Simulation summary

compound	case	theory	remark	result
shorted capacitor of polar (Pca21) Hf0.5Zr0.5O2 (001) on Ti-ended TiN(111) and under Al(111)	8 cation planes thick, ordered alloy, rock-salt TiN and fcc Al strained to fit the film, abrupt single-domain model, polarization counted from cubic fluorite, polarized toward the top interface	TASK on r2SCAN+rVV10 geometries	not checked against measurements; the top electrode is strained by up to 6.9%; an electrode reconstructed	out-of-plane electric field E_z inside the film (negative if antiparallel to P) 4.5 MV/cm
O on As's site near the interface of Al2O3 on As-terminated In0.5Ga0.5As(001)	9.4 Å into the In0.5Ga0.5As from interface 2, the lower As-terminated (001) face of In0.5Ga0.5As against Al2O3, at a site bonded to 2 Ga + 2 In	r²SCAN	one site in one model; the same calculation in HSE06 missed its lab check	U_eff (q = 0) -0.23 eV
bare α-Al2O3(0001)	ligand transfer O* + COF2 → O-COF* + F*, which hands F to a top Al atom (originally bonded to 3 O), 1.37 nm² cell	transition-state theory on ωB97M-V//r2SCAN+rVV10	not checked against measurements; a barrierless path may exist; a higher saddle may lie on the way; the saddle covers only a later part of the step	log10 of the unimolecular rate constant in s⁻¹ at 150 °C, adsorbed state to transition state 8.5; log10 of the unimolecular rate constant in s⁻¹ at 250 °C, adsorbed state to transition state 9.2; log10 of the unimolecular rate constant in s⁻¹ at 350 °C, adsorbed state to transition state 9.7
reaction Ru(C6H6)(chd)* → Ru(C6H6)* + chd* on Al/Ru-terminated RuAl(110)	chd: 1,3-cyclohexadiene	RPBE//rev-vdW-DF2	the path may rise further; only an estimate, as no saddle converged; the reactant is unbound in this method, so this means little	forward activation barrier from the adsorbed reactant 1.96 eV